Computed values

With r²SCAN with HSE06 band edges, we obtain for Mg on the Sr site in monoclinic SrMgB2O5 in P2_1/c (in the growth limit that most favours this defect) a ΔH_f (E_F = E_VBM + E_g/2) of 1.54 eV.

With r²SCAN with HSE06 band edges, we obtain for Cl on O's site in Y2O2Te in I4/mmm (in the growth that favours it most) a ΔH_f (E_F = E_VBM + E_g/2) of 1.21 eV.

With r²SCAN+rVV10 with HSE06 band edges, we obtain for an Al-on-Mg substitution in tetragonal ordered Mg0.5Zn0.5Se in P-4m2 (in the growth limit that most favours this defect) (remark: further charges may be stable) a ΔH_f (E_F = E_VBM + E_g/2) of -0.49 eV.

Calculations on S on the O site in monoclinic Dy2OS2 in P2_1/c (in the growth limit that most favours this defect) with r²SCAN with HSE06 band edges yield a ΔH_f (E_F = E_VBM + E_g/2) of 1.72 eV.